DFT results

| compound | case | theory | remark | core-level Hf 4f7/2 binding energy (from the vacuum level of the adsorbate-free surface, calibrated to one measured line) [eV] |
|---|---|---|---|---|
| fluorinated monoclinic HfO2(001), with 7.6 bridging F per nm² | surface Hf atom (bonded to 4 O and 2 F, and to F of the adsorbate; 1.0 Å below the adsorbate-free surface's top heavy atom) beside intact adsorbed MoF6, coverage 0.95 per nm² | HSE06 ΔSCF on r2SCAN+rVV10 geometries | its lab check passed, but had no case like this; one of several forms of this termination; the surface is metastable, as it has a lower form; partly dissociated, with a bond stretched by over 18%; its calibration, in a metal, may not carry over; at best metastable, as a reacted form is lower; less sure for a transition metal in a compound | 23.58 |